Calculated properties

Within r2SCAN+rVV10//rev-vdW-DF2, the reaction TaNI* + H* → TaN* + HI* on N-terminated ε-TaN(10-11) (remark: the same calculation in rev-vdW-DF2 missed its lab check; may include the slab's own magnetism; only an estimate, as no saddle converged) is found to have an activation energy relative to the separately adsorbed reactants of 2.68 eV. Within harmonic transition-state theory on RPBE//rev-vdW-DF2, the reaction Si3H8* → SiH3SiHSiH3* + H* on Ni-terminated δ-Ni2Si(100) (axes b < a < c) (remark: an adsorbate has partly split; the barrier may be too low, as DFT didn't follow the whole path; it probably has a faster way to split) is found to have a log10 of the forward rate coefficient in s⁻¹ at 200 °C of 10.9, a log10 of the forward rate coefficient in s⁻¹ at 300 °C of 11.4 and a log10 of the forward rate coefficient in s⁻¹ at 400 °C of 11.8. Within PBE0-D3(BJ)//ωB97X-D3(BJ), gas-phase dissociative attachment (e + V(SH)3 → SH⁻ + V(SH)2) (remark: not checked against measurements) is found to have a thermodynamic energy threshold E_thr at 0 K of 0.71 eV. An O atom (bonded to 3 In and 1 Ga; 3.09 Å from the defect) at interstitial H (charge -1; as a hydroxyl; nearest metals Ga at 2.6 Å, In at 2.6 Å, Ga at 2.6 Å, In at 2.7 Å and Ga at 3.1 Å) in amorphous 2:2:1 indium-gallium-zinc oxide was studied in r2SCAN (remark: not checked against measurements; a learned potential made the glass; it may ionize in a larger cell; metals trap two of the electrons, and in HSE06 such forms are almost never as stable as charge +1; without the cell's charged background, about 0.2 eV higher per unit of positive charge; with the core hole its sign may differ), where its O 1s binding energy shift in the initial-state approximation, relative to the O mean in the pristine film equals 0.81 eV and its initial-state chemical shift of the O 1s XPS binding energy from the same atom's defect-free value equals 0.03 eV. wet-chemical oxidation of the Ge-H bond in Ge(OH)3-H with aqueous PAA (peracetic acid) (1 M etchant, +3 explicit H2O, multi-step oxidation) was studied in ωB97M-V/C-PCM//B3LYP-D4 (remark: this method missed its lab check; probably too high, as this functional overestimates saddles with a long O-O bond), where its free energy of the second transition state (formation of the H-O bond with cleavage of the Ge-H and O-O bonds) with respect to the isolated reactants at 25 °C equals 137.6 kJ mol⁻¹. Within ωB97M-V/SMD//B3LYP-D4, the first transition state in the aqueous cleavage of the Si-Si bond of Si(SiH3)2(OH)-SiH3 (a cluster model of silicon) by HF with acetic acid (3 further explicit waters, etchant at 1 mol/L, its parts already together, associative path; at this point: Si-F forms) is found to have a Wiberg bond order (WBO) of the silicon–silicon bond to the leaving group of 0.88, an IAO partial charge of the central Si of 0.63 e, a q_IAO(leaving Si) of 0.26 e and a WBI of the forming Si–F bond of 0.20. Ti grain-boundary diffusion in the (10-11)[1-210] symmetric tilt GB of HCP Ru was studied in PBEsol (remark: the same calculation in r2SCAN missed its lab check), where its Q ∥ [1-210] (incl. any defect formation) equals 3.96 eV, its Q ∥ [10-1-2] (incl. any defect formation) equals 4.69 eV, its minimum activation energy over directions, referenced to bulk diffusion equals -1.37 eV and its activation energy in the easiest direction minus the bulk value, plus the segregation energy equals -1.64 eV. Within r2SCAN+rVV10, the Sr5Ti4O13 member of the Ruddlesden-Popper homologous series ((001) film at 0% biaxial strain, space group Ccce) (remark: not checked against measurements) is found to have an effective coordination number of Ti of 6, a maximum Ti displacement from the ideal position of 0.05 Å and a maximum O displacement from the ideal position of 0.11 Å. B at a substitutional site paired with C in an interstitial position in diamond cubic silicon (most stable geometry for each charge state) was studied in r2SCAN, where its lowest eigenvalue of the elastic dipole tensor in charge state 0 (positive for lattice expansion) equals -7.9 eV, its middle principal value of the elastic dipole tensor P_ij at q = 0 (positive = expands the crystal) equals -3.3 eV and its elastic dipole tensor, max. principal value (q = 0, > 0 for expansion) equals 7.3 eV. Within HISS, interstitial Ta in monoclinic HfO2 (P21/c) (net spin 1 μB at charge +4 and 0 μB at charge +3) (remark: the spin is unsure; an unsure charge correction) is found to have a ΔQ (+4/+3) of 1.83 amu^½ Å and a largest single-atom relaxation between charge states +4 and +3 of 0.09 Å. Interstitial H in zinc-blende InP (F-43m) (in its lowest form at each charge) was studied in HSE06, where its shift of the defect formation energy on -1.5% hydrostatic volume change, q = +1, Fermi level pinned at the valence band maximum equals 94 meV, its shift of the defect formation energy on +1.5% hydrostatic volume change, q = +1, Fermi level pinned at the valence band maximum equals -91 meV, its formation energy relative to the unstrained crystal at -2% biaxial strain in the (001) plane, most stable orientation, defect charge +1, Fermi energy at the valence band edge equals 171 meV, its formation energy relative to the unstrained crystal at +2% biaxial strain in the (001) plane, most stable orientation, defect charge +1, Fermi energy at the valence band edge equals 1 meV, its ΔE_form (-1% strain, uniaxial stress ∥ [110], q = +1, E_F at VBM, most stable orientation) equals 69 meV and its ΔE_form (+1% strain, uniaxial stress ∥ [110], q = +1, E_F at VBM, most stable orientation) equals -10 meV. Ir_3/SiO2(101) (α-cristobalite, 4.9 Si-CH3 nm⁻²) was studied in r2SCAN+rVV10 (remark: this method missed its lab check; reactions weren't searched for, so a lower one may exist), where its energy of the surface-bond-breaking configuration relative to the lowest-energy intact configuration equals -2.09 eV.